{"formula": "cadmium telluride (CdTe)", "case": "Cd antisite on the Te site (CdTe), charge +2, atom: Cd with 4 Cd at 3.32 to 3.44 Å, part of the defect", "xc": "HSE06 ΔSCF on r2SCAN geometries", "remark": "such values missed their lab check, which had only other elements", "Cd 3d core-level shift relative to the perfect crystal [eV]": 1.35}
{"formula": "wurtzite GaN", "sg": "P63mc", "case": "Cd on Ga's site next to a vacancy of N, charge +2, atom: Cd with 3 N at 2.14 Å, part of the defect", "xc": "r2SCAN ΔSCF", "remark": "such values missed their lab check, which had only other elements", "Cd 3d core-level shift with respect to Cd_Ga in the -1 charge state [eV]": 2.05, "Cd 3d BE shift due to initial-state effects, relative to the Cd-on-Ga defect at q = -1 [eV]": 2.14, "final-state relaxation contribution to the Cd 3d BE shift (reference: Cd on the Ga sublattice at charge -1) [eV]": -0.09}